Calculated properties

| Crystal | Symmetry | System | Functional | Remark | Substitutional energy [eV] |
|---|---|---|---|---|---|
| MgSc2TaN4 | P2/m | W substituting for Ta, 1 in 4 | r²SCAN+SOC | doubtful: it includes the strain energy of another functional's geometry | 2.26 |
| ordered HfSnS2.5Se1.5 | Pm, No. 6 | Cl on the S site (ClS) (site 2 of 5), 1 of 10 replaced | PET-OMat-S+D3(BJ) (machine-learned potential) | - | -0.35 |
| ordered Sn0.25Si0.25Ge0.5 | P-4m2, No. 115 | Pb on the Si site (PbSi) (site 2 of 2), 1 of 6 replaced | r²SCAN | - | 0.42 |
| Ta2O5 | Cmmm | Fe substituting for Ta, 1 in 8 | r²SCAN+rVV10 | - | 8.43 |
| V4O3F5 | Imm2, No. 44 | Zr on the vanadium site (Zr_V) (next to 3 F and 3 O), 1 of 12 replaced | SOGGA | doubtful: it includes the strain energy of another functional's geometry | -1.80 |
| Sc6ZnTe2 | P-62m | Ti substituting for Sc (12-fold site), 1 in 18 | HSE | - | 0.38 |
| LiBa2CuP2 | P-6m2, No. 187 | Cd on the Li site (CdLi), 1 of 4 replaced | LDA | - | 0.73 |
| ordered CdSe0.5Te0.5 | P3m1, No. 156 | Bi on the Cd site (BiCd) (next to 1 Se and 3 Te), 1 of 16 replaced | MACE-MPA-0+D3(BJ) (machine-learned potential) | - | 1.52 |
| Ru3AuAl4 | Pmmm, No. 47 | Ge on the Al site (GeAl) (next to 6 Al and 8 Ru), 1 of 16 replaced | r²SCAN-L | doubtful: it includes the strain energy of another functional's geometry | 1.19 |
| RuIr3 | P4/mmm, No. 123 | Cu on the Ir site (CuIr) (next to 8 Ir and 4 Ru), 1 of 24 replaced | HSE | - | 0.86 |
| AlB2-type scandium diboride | - | K on the Sc site (KSc), 1 of 8 replaced | GGA-PBEsol | - | 7.27 |
| potassium lithium sulfate | P63, No. 173 | N on the O site (NO) (2-fold site), 1 of 24 replaced | r²SCAN+rVV10 | doubtful: it includes the strain energy of another functional's geometry | 5.35 |
| In2Ga4As5Sb | C2, No. 5 | Ge on the As site (GeAs) (site 1 of 3), 1 of 10 replaced | r²SCAN | - | 1.27 |
| Hf5Ge3 | P63/mcm | Ni substituting for Ge, 1 in 12 | HSE | doubtful | 1.51 |
| wurtzite-stannite Cu2HgSiSe4 | - | Bi on the Cu site (BiCu), 1 of 8 replaced | OFR2 | doubtful: it includes the strain energy of another functional's geometry | 1.93 |
| iron(III) oxide | R-3c, No. 167 | Te on the Fe site (TeFe), 1 of 16 replaced | r²SCAN+rVV10 | doubtful: the cells may be in different spin or electronic states, so their differences needn't come from the stated change | 1.81 |
| Ba4Ti3O10 | Fmm2 | Zr substituting for Ti (site 1 of 2), 1 in 6 | GGA-PBEsol | - | -0.67 |
| CrCoPt2 | P4/mmm, No. 123 | Ir on the Co site (IrCo), 1 of 8 replaced | GGA-PBEsol | doubtful: the cell isn't fully relaxed | 0.11 |
| AgInSnTe4 | I-4, No. 82 | Pb on the Sn site (PbSn), 1 of 5 replaced | PET-OMat-S (machine-learned potential) | - | 0.54 |
| HfW2MoSi8 | Fmmm | Al substituting for Si (next to 1 Mo, 5 Si and 4 W), 1 in 16 | GGA-PBEsol | - | 0.41 |
| Rh2ZnSn4 | R-3m | Ga substituting for Zn, 1 in 4 | GGA-PBEsol | - | -0.25 |
| post-perovskite calcium iridate | - | Sb on the Ir site (SbIr), 1 of 6 replaced | r²SCAN+rVV10 | doubtful: it includes the strain energy of another functional's geometry | -2.48 |
| ordered Zr0.5Ti0.5Fe | P4/mmm, No. 123 | Nb on the Ti site (NbTi), 1 of 8 replaced | r²SCAN+SOC | doubtful: it includes the strain energy of another functional's geometry | 0.75 |
| Zr2Co | I4/mcm | Hf substituting for Zr, 1 in 16 | r²SCAN+SOC | doubtful: it includes the strain energy of another functional's geometry | -0.06 |